Computed values

SrY₂F₈ (C2), S(F) (site 3 of 4), site fraction 1/24 | DFT-r2SCAN | total magnetization of the cell 1 μB | largest atomic spin magnetic moment 0.682 μB
wurtzite BeO, Sb(Be), site fraction 1/24 | DFT-HSE06 (remark: doubtful: it includes the strain energy of another functional's geometry) | substitution energy 12.2 eV
InAs, Te(In), site fraction 1/16 | DFT-PBEsol (remark: doubtful) | substitution energy 2.3 eV
Cs₂Al₂As₂O₉ (P-1), Si(As), site fraction 1/4 | DFT-PBEsol | total magnetization of the cell 1 μB | largest atomic spin magnetic moment 0.524 μB